Computed values

## U₃PaCs₄O₁₂ in Im3̄m
r2SCAN+U results
mean Bader charge (Cs): 0.82 e
mean Bader charge (Pa): 2.95 e
mean Bader charge (U): 2.83 e
mean Bader charge (O): -1.23 e

## Ba4Fe3O10 in I4/mmm
HSE results
theoretical gap of one spin: 1.73 eV

## In₃Rh₂ in Immm
r²SCAN results
interband ε2 (0.5 eV): 84
interband ε2 (0.75 eV): 22
interband ε2 (1 eV): 13
interband ε2 (1.25 eV): 12
interband ε2 (1.5 eV): 11
interband ε2 (2 eV): 9.6

## TbCaCsCl₆ in P312
r2SCAN+rVV10 results
remark: 4f levels left out
energy above hull: 44 meV/atom
density: 2.85 g/cm³

## SrBiAs in Cmcm
r2SCAN+rVV10 results
electrons per atom (filled shells, As 4p): 4.0
band centre from the Fermi level (filled shells, As 4p): -2.79 eV

## BiCaO₃ in Pnma
r²SCAN results
electrons per atom (filled shells, Bi 6s): 1.4
band centre from the Fermi level (filled shells, Bi 6s): -8.83 eV
electrons per atom (filled shells, Bi 6p): 1.3
band centre from the Fermi level (filled shells, Bi 6p): -3.86 eV
electrons per atom (filled shells, O 2p): 5.1
band centre from the Fermi level (filled shells, O 2p): -2.39 eV

## ordered PdIn₀.₅Al₀.₅ in P4/mmm
r²SCAN results
absorption of a small sphere in water (400 to 700 nm): 26 μm²/μm³
absorption of a small sphere in water (700 to 1350 nm): 4.7 μm²/μm³

## TbDyAg2S4 in Cmm2
r²SCAN results
electron density of states mass: 0.50 m_e
effective density of conduction states at 300 K: 8.8e+18 per cm³
distance to the next conduction band: 0.19 eV
hole mass: 0.73 m_e
hole density of states mass: 0.71 m_e
effective density of valence states at 300 K: 1.5e+19 per cm³

## C6H4B2Cl6N2Se in C2/c
HSE results
theoretical band gap: 2.61 eV

## Os₂TmSi₂ in I4/mmm
r²SCAN results
energy of formation: -0.78 eV per atom

## CeBaRb₂S₄ in Imma
r2SCAN with spin–orbit coupling results
valence spin splitting: 0.00 meV
valence spin splitting coefficient α: 0.00 eV Å
conduction spin splitting: 0.00 meV
conduction spin splitting coefficient α: 0.00 eV Å

## TaZrHf₂N in P4/mmm
r²SCAN results
elastic constant (C11): 274 GPa
elastic constant (C12): 129 GPa
elastic constant (C13): 116 GPa
elastic constant (C33): 273 GPa
elastic constant (C44): 116 GPa
elastic constant (C66): 116 GPa

## ScLuO₃ in P6₃cm
r²SCAN results
electron mass (in the ab plane): 0.66 m_e

## C₁₃H₁₂ClN₃O₄ in C2/c
r2SCAN+rVV10 shifted to the HSE06 gap results
theoretical onset above band gap: 0.22 eV
onset of direct absorption at 10 per μm: 2.75 eV
direct absorption at 589 nm: 0.00 per μm
efficiency of an ideal solar cell 0.5 μm thick by direct absorption: 7.1 %

## CoMgY₂La in P4/mmm
r2SCAN with spin–orbit coupling results
orbital moments (spins along c, Co): 0.010 μB
orbital moments (spins along a, Co): 0.003 μB

## Mo₃W₂Ta₃ in Immm
r²SCAN results
remark: metallic, and in good metals electrons carry most of the heat
bulk over shear modulus: 2.30
longitudinal sound speed: 5.21 km/s
transverse sound speed: 2.73 km/s
mean sound speed: 3.06 km/s
Debye temperature: 358 K
minimum lattice thermal conductivity: 0.92 W/(m K)

## Sc₆GeSe₂S₃ in C2/m
HSE results
theoretical band gap: 0.00 eV

## CdCu₂GeTeSe₃ in Cm
r2SCAN+rVV10 results
gap slope with pressure: 50.7 meV/GPa
theoretical gap slope with log volume: -3.21 eV
theoretical least direct gap slope with log volume: -3.21 eV
hydrostatic bulk modulus: 63.3 GPa

## Ta₆ScC₃S₆ in C2/m
r²SCAN results
colour CIELAB (L*): 64
colour CIELAB (a*): 2
colour CIELAB (b*): 2
colour CIELAB (C*): 3

## CaK₃Rb₃Br₈ in R3̄m
r2SCAN+rVV10 results
mean Bader basin volume (Rb): 29.0 Å³
mean Bader basin volume (K): 22.2 Å³
mean Bader basin volume (Ca): 13.9 Å³
mean Bader basin volume (Br): 45.5 Å³

## TeOF₂ in P2₁
r2SCAN+rVV10 results
mean electron mass: 1.70 electron masses

## Ga₃YLa in Cmcm
r²SCAN results
mean Bader basin volume (La): 23.9 Å³
mean Bader basin volume (Y): 18.3 Å³
mean Bader basin volume (Ga): 25.9 Å³

## AlAsSe₄ in C2/c
HSE results
theoretical least direct gap: 1.69 eV
theoretical band gap with spin-orbit coupling: 1.63 eV

## ZnCu₅Sc₆ in Cmmm
r²SCAN results
interband ε2 (0.5 eV): 77
interband ε2 (0.75 eV): 29
interband ε2 (1 eV): 11
interband ε2 (1.25 eV): 9.3
interband ε2 (1.5 eV): 7.4
interband ε2 (2 eV): 7.5

## Bi₄Te₂O₉Br₂ in P4mm
r2SCAN+rVV10 results
mean electron mass: 0.32 electron masses

## ordered Cs₁.₅K₀.₅NaBi in P3m1
r2SCAN with spin–orbit coupling results
valence spin splitting: 0.00 meV
conduction spin splitting: 0.00 meV
conduction spin splitting coefficient α: 0.06 eV Å

## Ba2BiCu2S5 in C2/m
r²SCAN results
electrons per atom (filled shells, Ba 5p): 6.0
band centre from the Fermi level (filled shells, Ba 5p): -12.56 eV
electrons per atom (filled shells, Bi 6s): 2.0
band centre from the Fermi level (filled shells, Bi 6s): -10.03 eV
electrons per atom (filled shells, Bi 6p): 2.2
electrons per atom (filled shells, Cu 3d): 9.7

## Pa₉LiO₂₀ in P1̄
r²SCAN results
states at the Fermi level per eV per atom of its element (Pa 6d): 0.030
states at the Fermi level per eV per atom of its element (Pa 5f): 1.16
states at the Fermi level per eV per atom of its element (O 2p): 0.018

## CdIrCa₂N in P4/mmm
r²SCAN results
states at the Fermi level per eV per atom of its element (Ca 3d): 0.24
states at the Fermi level per eV per atom of its element (Ir 5d): 0.20
states at the Fermi level per eV per atom of its element (Cd 4d): 0.003
states at the Fermi level per eV per atom of its element (N 2p): 0.11

## InNi₂Zr₂ in P4/mbm
r²SCAN results
reflectance (450 nm): 52 %
reflectance (550 nm): 54 %
reflectance (633 nm): 52 %
reflectance (650 nm): 52 %

## Zn₃Pd₄Mg₂ in C2/m
r²SCAN results
plasma frequency: 6.53 eV
rms Fermi velocity: 9.45 ×10⁵ m/s
resistivity times mean free path: 11.4 ×10⁻¹⁶ Ω m²
lowest plasma frequency: 5.11 eV
highest plasma frequency: 7.66 eV
resistivity times mean free path along best axis: 8.66 ×10⁻¹⁶ Ω m²

## Yb₄Si₂O₇S₃ in I4₁/amd
HSE results
sizes of the largest moments within atomic spheres (Yb): 0.99 μB